Computed values

1. MgNb$_2$Pt$_9$ in P4/mmm, #123: DFT-r2SCAN unscreened plasma energy of free electrons 2.11 eV, least unscreened plasma energy over polarisations 2.02 eV, sunlight absorbed by an opaque piece 40 %, daylight through a 10 nm film 11 %, width of hyperbolic range 0.00 eV, mean interband ε2 from 800 to 2500 nm 36